Simulation summary

crystal & space group & system & method & remark & result \\
\hline
bare θ-TaN(0001), ending in Ta & - & ordered monolayer of the carboxylic acid C11H5F17O2 (R-COOH → RCOO* + ½ H2, R = 1H,1H,2H,2H-perfluorodecyl), 2.69 molecules per nm², 1 per cell & r2SCAN+rVV10 on rev-vdW-DF2 geometries & this kind of calculation missed its lab check; such changes were mostly too negative; a carboxylate has bent over, and binds through its carbon too & coating-induced work function change -1.24 eV \\
complex of Ru(C2H5)Cl(CO)3 with Zn(C2H5)Cl formed when RuCl2(CO)3 and Zn(C2H5)2 exchange ligands in the gas phase & - & 2S+1 = 1 & ωB97M-V//ωB97X-D3(BJ) & not checked against measurements & enthalpy change from the free reactants at 298 K -227.7 kJ mol⁻¹ \\
aluminum arsenide (AlAs) & F-43m, No. 216 & [100] tensile test at a constant confining pressure of 8 GPa, other stresses relaxed, stress and strain measured from the hydrostatically compressed state & r2SCAN & on a k-mesh that may miss the band edges & computed E_g at 0% strain in tension 1.66 eV; computed E_g at 1% strain in tension 1.62 eV; computed E_g at 2.5% strain in tension 1.55 eV; computed E_g at 5% strain in tension 1.44 eV; computed E_g at 7.5% strain in tension 1.33 eV; computed E_g at 10% strain in tension 1.21 eV \\
monoclinic HfO2 & P2_1/c, No. 14 & Cu-Sc pair (Cu_{i}–Sc_{Hf}), spin magnetic moments of 1 and 0 μB in charge states -1 and -2, respectively & DD-r2SCAN & one charge is never the lowest (negative U) & configuration-coordinate difference ΔQ between the q = -1 and q = -2 equilibrium geometries 2.52 amu^½ Å; ΔR_max between charge states -1 and -2 0.14 Å \\